Simulation summary

SCAN run on Bi3Sb2Te [P-3m1] finished: volume = 32.1 Å³/atom
DFT-PBEsol run on Hg4MgSe2Te3 [I-4m2] (remark: without LO-TO splitting) finished: top optical phonon = 269 cm-1
r2SCAN+D3(BJ) run on AlIrTaLi [F-43m], biaxially strained by +3% in the (001) plane finished: volume = 14.6 Å³/atom
LAK run on CaZr2Ir2 [I4/mmm], +3% biaxial strain in the (001) plane finished: density of states within about 0.2 eV of the Fermi level = 0.764 states/eV per atom, energy relative to the unstrained cell = 18.39 meV/atom, mean in-plane stress, positive in tension = 4.091 GPa